Simulation summary

Calculations on BiCd2O2(PO4) (Cmc21) with HSE yield a computed band gap of 4.2 eV.
With HSE, we obtain for OsHgSr₂O₆ (R3) a computed band gap of 1.4 eV.
With r2SCAN+rVV10, we obtain for ThTe₂Cl₂ (C2/m) a computed band gap of 0.0 eV.
Calculations on BiPt₅Co (P4/mmm) with HSE yield a computed band gap of 0.0 eV.